DFT results

r2SCAN gives the (110) surface of Pt3Ge2 (Cmcm) a surface energy γ of 1.0 J/m².
r²SCAN+rVV10 predicts that the (011) surface plane of strontium zinc phosphide (Sr2ZnP2) (Cmc21, #36) (remark: may be polar) has a surface energy γ of 0.9 J/m².
r²SCAN+rVV10 gives the (110) surface plane of mercury beryllium selenide (Hg4BeSe5) (I-4, #82) a surface energy γ of 0.4 J/m².
r2SCAN predicts that the (114) surface plane of magnesium mercury beryllium telluride (Mg8HgBe7Te16) (I-4, #82) has a surface energy γ of 0.3 J/m².
r²SCAN+rVV10 gives a (101)-oriented GeS2-II surface a surface energy γ of 0.7 J/m².
r2SCAN predicts that a (110)-oriented YAg16In7B8S32 surface (I-4, #82) has a surface energy γ of 0.4 J/m².
r²SCAN+rVV10 predicts that the (0001) surface plane of magnesium nickel phosphide (Mg2Ni3P) (R-3m, #166) (nonmagnetic calculation) has a surface energy γ of 1.6 J/m².
r2SCAN predicts that the (312) surface plane of Fe-Co-Al compound Fe2CoAl4 (I4/mmm, #139) has a surface energy γ of 1.9 J/m².
r2SCAN gives a (210)-oriented perovskite-type YRh3B surface (Pm-3m, #221) a surface energy γ of 2.4 J/m².
r2SCAN predicts that the (101) surface plane of barium zinc oxide (BaZn2O3) (Cmcm, #63) has a surface energy γ of 0.9 J/m².
r2SCAN predicts that the (001) surface plane of cesium bismuth selenide (CsBi4Se7) (C2/m, #12) (remark: may be polar) has a surface energy γ of 0.3 J/m².
r2SCAN gives the (121) surface plane of palladium lead antimonide (Pd4PbSb3) (Imm2, #44) a surface energy γ of 0.8 J/m².
r2SCAN predicts that the (100) surface plane of Gd-Fe-Ni compound GdFeNi4 (Cmmm, #65) has a surface energy γ of 2.1 J/m².
r²SCAN+U gives the (111) surface of WMo2O6 (P42/mnm) a surface energy γ of 1.5 J/m².
r2SCAN gives the (331) surface plane of scandium boride (ScB12) (Fm-3m, #225) a surface energy γ of 2.7 J/m².
r2SCAN gives a (13-1)-oriented Cu2SnSe2S surface (Cc, #9) a surface energy γ of 0.3 J/m².